Calculated properties

Formula  System  Theory  Remark  Mean initial-state ΔEB(O 1s) relative to the same atoms with no defect [eV]
amorphous Ga2O3  14 O atoms (those within 4 Å of the defect) at an O vacancy holding one H (charge +1; as H on metal; the missing O was bonded to 3 Ga; nearest metals Ga at 1.7 Å, Ga at 1.9 Å, Ga at 2.3 Å, Ga at 3.0 Å and Ga at 3.7 Å)  r2SCAN meta-GGA  not checked against measurements; a learned potential made the glass; without the cell's charged background, about 0.2 eV higher per unit of positive charge  0.23
low-density a-InGaZnO4 (ρ = 5.53 g/cm³)  12 non-hydroxyl O atoms (those within 4 Å of the defect) at interstitial H (charge +1; as a hydroxyl; nearest metals In at 2.5 Å, In at 2.6 Å, Ga at 2.9 Å, In at 3.2 Å and In at 3.5 Å)  r2SCAN meta-GGA  not checked against measurements; a learned potential made the glass; without the cell's charged background, about 0.2 eV higher per unit of positive charge  0.09
amorphous In-Zn mixed oxide with a molar In-to-Zn ratio of 1:1  12 non-hydroxyl O atoms (those within 4 Å of the defect) at interstitial H (charge +1; as a hydroxyl; nearest metals In at 2.6 Å, Zn at 2.6 Å, In at 2.6 Å, In at 2.7 Å and In at 3.2 Å)  r2SCAN meta-GGA  not checked against measurements; a learned potential made the glass; without the cell's charged background, about 0.2 eV higher per unit of positive charge  0.07
amorphous In-Zn mixed oxide with a molar In-to-Zn ratio of 5:1  12 O atoms (those within 4 Å of the defect) at an O vacancy holding one H (charge +1; as H on metal; the missing O was bonded to 3 In; nearest metals In at 2.0 Å, In at 2.0 Å, In at 2.2 Å, Zn at 3.3 Å and In at 3.6 Å)  r2SCAN meta-GGA  not checked against measurements; a learned potential made the glass; without the cell's charged background, about 0.2 eV higher per unit of positive charge  0.20
non-crystalline In–Ga–Zn oxide with [In]:[Ga]:[Zn] = 2:3:1  13 O atoms (those within 4 Å of the defect) at an O vacancy (charge +2; the missing O was bonded to 1 In and 2 Ga; nearest metals In at 1.9 Å, Ga at 2.5 Å, Ga at 2.6 Å, Ga at 3.0 Å and Ga at 3.3 Å)  r2SCAN meta-GGA  not checked against measurements; a learned potential made the glass; without the cell's charged background, about 0.2 eV higher per unit of positive charge  0.23
amorphous In-Ga mixed oxide with a molar In-to-Ga ratio of 1:2  18 non-hydroxyl O atoms (those within 4 Å of the defect) at an O vacancy holding two H (charge +2; as one H on metal and a hydroxyl; the missing O was bonded to 2 In and 1 Ga; nearest metals Ga at 1.9 Å, In at 2.7 Å, Ga at 3.0 Å, Ga at 3.2 Å and In at 3.4 Å)  r2SCAN meta-GGA  not checked against measurements; a learned potential made the glass; without the cell's charged background, about 0.2 eV higher per unit of positive charge  0.16
non-crystalline In–Ga–Zn oxide with [In]:[Ga]:[Zn] = 1:4:1  19 O atoms (those within 4 Å of the defect) at an O vacancy with one H 2.6 Å away (charge -1; as H on metal; the missing O was bonded to 1 In and 2 Ga; the metals nearest to the vacant site are Ga at 1.4 Å, In at 1.9 Å, Ga at 2.1 Å, Zn at 3.1 Å and Ga at 3.4 Å)  r2SCAN meta-GGA  not checked against measurements; a learned potential made the glass; metals trap two of the electrons, and in HSE06 such forms are almost never as stable as charge +1; without the cell's charged background, about 0.2 eV higher per unit of positive charge  -0.12
amorphous Ga-Zn oxide (Ga:Zn = 1:1)  13 O atoms (those within 4 Å of the defect) at an O vacancy holding one H (charge +1; as H on metal; the missing O was bonded to 1 Ga and 2 Zn; nearest metals Zn at 2.0 Å, Ga at 2.1 Å, Zn at 2.3 Å, Ga at 2.9 Å and Ga at 3.2 Å)  r2SCAN meta-GGA  not checked against measurements; a learned potential made the glass; without the cell's charged background, about 0.2 eV higher per unit of positive charge  0.25